Within WC, AsIn4Sb3 in Fmm2, No. 42 (remark: doubtful: it includes the strain energy of another functional's geometry) is found to have an energy relative to the Pmm2 ordering of -1.768 meV/atom. AlGaSSe2 in Imm2, No. 44 was studied in SG4, where its energy relative to the Pmm2 ordering equals 0.477 meV/atom. BGaIn2P4 in Amm2, No. 38 was studied in HSE, where its energy relative to the Pmm2 ordering equals -21.12 meV/atom. AlGaS2Te in P43, No. 78 was studied in HSE, where its energy relative to the Pmm2 ordering equals -0.066 meV/atom.